{"compound": "ZnS", "space_group": "P3m1", "system": "holes", "method": "HSE06 + SOC", "peak relaxation-time-normalized power factor at 300 K [×10¹⁰ W/(m K² s)]": 8.1, "peak relaxation-time-normalized power factor at 600 K [×10¹⁰ W/(m K² s)]": 25, "peak relaxation-time-normalized power factor at 900 K [×10¹⁰ W/(m K² s)]": 44}
{"compound": "Pbam Bi2Al4O9(001) on C2/c Bi2Se3O10(100)", "method": "r2SCAN+rVV10 with HSE06 band edges", "remark": "this method missed its lab check", "CBO (Bi2Al4O9 − Bi2Se3O10) [eV]": 0.29}
{"compound": "sillenite Bi12GeO20", "system": "Ge_i defect", "method": "r2SCAN with HSE06 band edges", "zero-phonon line energy E_ZPL for capture of a hole by the defect with charge +3 [eV]": 1.84, "Franck–Condon shift for hole capture at charge +3 [eV]": 1.32, "average phonon energy ⟨ħω⟩ for hole trapping at a defect of charge +3 [meV]": 35, "classical barrier ΔE_b for non-radiative hole capture in the +3 charge state [eV]": 0.05}
{"compound": "Cs3BaHg2Cl9", "space_group": "P-3m1", "method": "r2SCAN+rVV10", "magnitude of the Hg quadrupole coupling constant [MHz]": 6.10, "Hg NQR frequency ν_NQR (highest line) [MHz]": 3.05}